First-principles data

According to DFT-HSE06, a Cl dopant on an O site adjacent to a Be dopant on a Ga site (Cl(O)–Be(Ga)) in β-Ga₂O₃ (C2/m) (minimum-energy configuration at every charge state) (remark: the supercell may bias an open shell's anisotropy; a charge isn't stable at this strain; not checked against measurements) has a change in defect formation energy at -2% biaxial strain in the (001) plane for charge state +1, with the Fermi level at the VBM of 37 meV. According to DFT-HSE06, interstitial H adjacent to a Sc dopant on a Zr site (Hᵢ–Sc(Zr)) in monoclinic ZrO₂ (minimum-energy configuration at every charge state) (remark: the pair may not be bound; it may have changed its form; not checked against measurements) has a change in defect formation energy at -2% biaxial strain in the (001) plane for charge state -2, with the Fermi level at the VBM of 278 meV. At the DFT-HSE06 level, a Hf dopant on an Al site (Hf(Al)) in rhombohedral LaAlO₃ (minimum-energy configuration at every charge state) (remark: rough, as the host's stress is far from linear; it may have changed its form; not checked against measurements) shows a change in defect formation energy at -2% biaxial strain in the (001) plane for charge state +1, with the Fermi level at the VBM of 661 meV. At the DFT-HSE06 level, a Fe dopant on a Sn site (Fe(Sn)) in rutile SnO₂ (P4₂/mnm) (minimum-energy configuration at every charge state) (remark: the supercell may bias an open shell's anisotropy; it may have changed its form; not checked against measurements) shows a ΔE_form (-2% biaxial strain, (001) plane, q = 0) of -201 meV. According to DFT-HSE06, a Sc dopant on a Hf site adjacent to a F dopant on an O site (Sc(Hf)–F(O)) in HfZrO₄ (Pc) (chemically ordered alloy, most stable configuration at every charge state) (remark: the supercell may bias an open shell's anisotropy; a charge isn't stable at this strain; not checked against measurements) has a change in defect formation energy at -2% biaxial strain in the (001) plane for charge state -1, with the Fermi level at the VBM of 43 meV.